DFT results

CrF4 (C2/c) by r2SCAN+U => calculated density 3.40 g/cm³, energy relative to the most stable decomposition products -11 meV per atom; vs expt.: CrF4 (amorphous): density 2.89 g/cm³
tetragonal ordered MgSe0.2S0.8 (I4/mmm) by r2SCAN+rVV10 => calculated density 3.02 g/cm³, energy relative to the most stable decomposition products 11 meV per atom, crystal binding energy relative to isolated atoms 4.05 eV/atom
orthorhombic TlAuCa (Pnma) by DFT-r2SCAN => calculated density 9.88 g/cm³, energy relative to the most stable decomposition products 10 meV per atom, crystal binding energy relative to isolated atoms 3.13 eV/atom, density of states at the Fermi level 0.49 per eV per atom
gamma-AlTi by DFT-r2SCAN => calculated density 3.86 g/cm³, energy relative to the most stable decomposition products -22 meV per atom, crystal binding energy relative to isolated atoms 4.58 eV/atom, density of states at the Fermi level 0.76 per eV per atom; vs expt.: AlTi (L1_0, P4/mmm): cohesive energy 4.51 eV per atom; AlTi (γ, L1_0, P4/mmm): density 3.837 g/cm³